When an In atom (bonded to 6 O; 2.63 Å from the defect) at interstitial H (charge -1; as a hydroxyl; nearest metals Zn at 2.5 Å, In at 2.6 Å, In at 2.8 Å, In at 2.9 Å and In at 3.3 Å) in amorphous In-Ga-Zn oxide (In:Ga:Zn = 10:1:1) is calculated with r2SCAN meta-GGA (remark: such values missed their lab check, which had only other elements; a learned potential made the glass; it may ionize in a larger cell; metals trap two of the electrons, and in HSE06 such forms are almost never as stable as charge +1; the sign means little, as η is near 1), the ¹¹⁵In nuclear quadrupole coupling constant (C_Q) is -325 MHz and the quadrupolar asymmetry is 0.91.

When the gas-phase reaction e + WCl₅(OH) → WCl₄(OH) + Cl⁺ + 2e is calculated with CCSD(T)//ωB97X-D3(BJ) (remark: not checked against measurements; some of this molecule's thresholds have a large triples correction), the thermochemical reaction threshold ΔE(0 K) is 14.97 eV.